Simulation summary

formula & symmetry & case & method & remark & principal ¹⁷⁷Hf hyperfine value (smallest in size) [MHz] & principal ¹⁷⁷Hf hyperfine value (middle in size) [MHz] & principal ¹⁷⁷Hf hyperfine value (largest in size) [MHz] \\
\hline
monoclinic HfO₂ & P2₁/c, #14 & copper–strontium complex (Cuᵢ–Sr_Hf), charge +2, spin 1/2, about C1 symmetry, nucleus: Hf with 7 O at 2.01 to 2.45 Å, 2.04 Å from the atom with the most spin & HSE06 & the isotropic part lacks core polarization & -22.2 & -23.4 & -25.8 \\